DFT results

Crystal  Space group  System  Method  Result
Mn3Co4Sb  I4/mmm, #139  121Sb Mössbauer spectroscopy  r2SCAN meta-GGA  δIS (Sb, rel. to InSb) 3.72 mm/s; quadrupolar coupling constant at the Sb nucleus -0.55 mm/s; EFG Vzz (Sb) 1.25 ×10²¹ V/m²; electric field gradient asymmetry η at the antimony nucleus 0.00
Y3ScAu2  Pmc2_1, #26  -  r2SCAN meta-GGA  E_form -0.67 eV/atom